Computed values

Within DFT-r2SCAN, AgCa2Ga3Pt4 (#115) is found to have a product of resistivity and electron mean free path along the least favourable axis of 18.1 ×10⁻¹⁶ Ω m².

Within DFT-r2SCAN, Al3MoSc2 (#166) is found to have a ΔHf of -0.46 eV/atom.

Within DFT-r2SCAN, BiO5SiY (#61) is found to have an elastic shear modulus of 62.7 GPa, a Young's modulus of elasticity of 160 GPa, a lateral contraction ratio ν of 0.28, a ρ_calc of 6.31 g/cc, a K of 119 GPa and a universal anisotropy index A^U of 0.22.

Within DFT-r2SCAN, La3Ni2Sn4 (C2/m) is found to have a shortest Ni–Sn bond length of 2.48 Å, a shortest La–Ni bond length of 3.08 Å and a shortest La–Sn bond length of 3.32 Å.

Within DFT-r2SCAN, LaRh (#194) is found to have an average volume per atom of 24.8 Å^3/atom.

CeLi2Se4Sm (#10) was studied in DFT-r2SCAN, where its CBM effective mass equals 0.59 m_e.

Ca3Ce2HfP6 (#12) was studied in DFT-r2SCAN, where its average volume per atom equals 23.4 Å^3/atom.

Within DFT-r2SCAN, Au9In2Sr (#166) is found to have an average volume per atom of 20.8 Å^3/atom.

Within DFT-r2SCAN, CaRhAl4Si2 (P4/mmm) is found to have an elastic shear modulus of 59.1 GPa, a Young's modulus of elasticity of 148 GPa, a lateral contraction ratio ν of 0.25, a ρ_calc of 3.59 g/cc, a K of 98.4 GPa and a universal anisotropy index A^U of 0.04.

HfPtRhSc (#216) was studied in DFT-r2SCAN, where its CIELAB lightness equals 71, its a* equals 24, its CIELAB b* equals 23 and its colour coordinate C* (CIELAB) equals 34.

F9K3MgV2 (#164) was studied in r²SCAN+U, where its electron DOS mass mde equals 0.53 m_e, its NC (300 K) equals 9.8e+18 per cm³, its E(next same-spin CB) − E(lowest CB) equals 1.00 eV, its hole effective mass mp* equals 38 m_e and its VB1–VB2 splitting in the spin channel of the VBM equals 0.00 eV.

Within DFT-r2SCAN, P4Rh7Y3 (#12) is found to have a ΔHf of -1.17 eV/atom.